DFT results

PBE0-D3(BJ)/SMD//B3LYP-D4 run on oxidative attack of H2O2 on the Si–Si bond of Si(SiH3)2(OH)–SiH3 (a cluster representing silicon) in water, with 4 extra water molecules treated explicitly, 1 mol L⁻¹ etchant, oxidation via a multistep mechanism (remark: this method missed its lab check) finished: Gibbs energy of the reactant complex relative to the separated reactants (25 °C) = 12.9 kJ/mol, Gibbs energy of the intermediate relative to the separated reactants (adduct, 25 °C) = 74.7 kJ/mol, Gibbs energy of the second transition state relative to the separated reactants (Si-O forms, Si-Si breaks, O-O breaks and H transfer, 25 °C) = 80.7 kJ/mol, Gibbs energy of the product complex relative to the separated reactants (25 °C) = -476.2 kJ/mol